Simulation summary

When a Si dangling bond (backed by two Si and one O) with added SH near the interface of La-doped HfO2/SiO2 on Si(001) (interface 4 (lower Si(001) face in contact with SiO2), 0.4 Å into the Si) is calculated with r2SCAN (remark: one site in one model; the site was built around H, so may be tight; a lower structure may be missing; its depth differs with its charge; not checked against measurements), the energy released on binding a free SH radical (positive if bound), charge 0 throughout is 3.56 eV, the E_bind (> 0 for bound) with respect to free SH•, E_F at VBM(Si) is 3.56 eV, the binding energy (positive if bound) relative to a free SH radical, Fermi level at mid-gap of Si is 3.56 eV and the E_bind (gas-phase SH radical reference, >0 = bound), E_F = E_CBM of Si is 3.56 eV.